Computed values

Formula  Symmetry  System  Theory  Mean distance to the closest neighbouring atom [Å]  Separation of the film's two opposite outermost atomic planes [Å]  Shortest interatomic contact [Å]
SrMgPdSi2  I-4m2  (100) surface, 6.3 Å film  DFT-r2SCAN  2.602  4.671  2.318
AlGaIn2Se6(001) slab  C2/c  slab thickness = 7.9 Å  DFT-HSE06  2.437  7.901  2.246
Ir2Sc3Zn(110) slab  P4/mmm  slab thickness = 9.0 Å  DFT-r2SCAN  2.710  7.040  2.619
Ag2Ga2MgSr(10-10) slab  P-3m1  slab thickness = 11.6 Å  DFT-r2SCAN  2.760  10.36  2.555
FeSn2Y6(10-10) slab  P-62m  slab thickness = 20.9 Å  DFT-PBEsol  3.009  19.06  2.832
Ba4As2O  I4mm  (100) surface, 7.6 Å film  DFT-r2SCAN  2.842  5.810  2.565
Mo4Cr  I4/m  (110) surface, 9.7 Å film  DFT-r2SCAN  2.549  8.273  2.415
MgCdZnTe3  Imm2  (010) surface, 11.2 Å film  DFT-HSE06  2.711  9.474  2.610